Computed values

YbNi₂Ge₂(103) surface (I4/mmm), Ni-terminated, with Ge beneath
functional: DFT-r2SCAN
half the trace of the surface stress tensor (tensile positive): 0.7 N/m